Computed values

Formula	Symmetry	Method	Electron λ_mfp (300 K, r2SCAN) [nm]
CaPdGa3	Cmcm	phonons alone in r2SCAN, at 300 K	11.3
Re3N	P-6m2, no. 187	phonons alone in r2SCAN, at 300 K	6.4
CaLuPd2	Fm-3m, no. 225	phonons alone in r2SCAN, at 300 K	15.6
CdI2-type IrTe2	-	phonons alone in r2SCAN, at 300 K	3.7